Calculated properties

With PBE+D3(BJ), we obtain for an ultrathin sheet of 3R-TaS2 (space group R3m) (3-layer stack) an average nearest-neighbor distance of 2.468 Å, a thickness between the outermost atoms of 15.08 Å and a mean spacing of neighbouring layers of 5.972 Å.
Calculations on the (001) surface of WMo2 (space group Fmmm) (13.5 Å film) with DFT-PBE yield an average nearest-neighbor distance of 2.694 Å, a distance between the top and bottom atomic planes of the slab of 11.05 Å and a minimum nearest-neighbour distance of 2.669 Å.
Calculations on a TiMoC(11-20) slab (space group P3m1) (thickness t = 7.5 Å) with DFT-PBE yield an average nearest-neighbor distance of 2.056 Å, a distance between the top and bottom atomic planes of the slab of 5.978 Å and a minimum nearest-neighbour distance of 1.990 Å.
With DFT-PBEsol, we obtain for a Hg2Zn3S4Se(11-20) slab (space group R3m) (thickness t = 5.9 Å) an average nearest-neighbor distance of 2.322 Å, a distance between the top and bottom atomic planes of the slab of 4.538 Å and a minimum nearest-neighbour distance of 2.233 Å.